r2SCAN+rVV10 with HSE06 band edges run on cubic ZrO2(110) on SrV2O6(001), fit 2 finished: E_v(ZrO2) - E_v(SrV2O6) = 0.724 eV, E_c(ZrO2) - E_c(SrV2O6) = 1.51 eV
HSE06 with spin–orbit coupling run on GaAs1−xSbx (x = 0.75)/In0.3125Al0.125Ga0.5625As0.5Sb0.5 heterojunction, pseudomorphic on GaSb(001) finished: E_c(In0.3125Al0.125Ga0.5625As0.5Sb0.5) - E_c(GaAs0.25Sb0.75) = -0.0755 eV, E_v(GaAs0.25Sb0.75) - E_v(In0.3125Al0.125Ga0.5625As0.5Sb0.5) = 0.181 eV, computed bandgap of GaAs0.25Sb0.75 = 0.325 eV, computed bandgap of In0.3125Al0.125Ga0.5625As0.5Sb0.5 = 0.431 eV
r2SCAN+rVV10 with HSE06 band edges run on Ta(110)/InSb(110) interface (remark: this method failed a lab check: a barrier's change between two metals on one substrate) finished: n-type Schottky barrier height = -0.493 eV, p-type Schottky barrier height = 0.581 eV
r2SCAN+rVV10 with HSE06 band edges run on hexagonal C(0001)/BaSnO3(100) interface (remark: this method failed a lab check: a barrier's change between two metals on one substrate) finished: n-type Schottky barrier height = 0.749 eV, p-type Schottky barrier height = 1.84 eV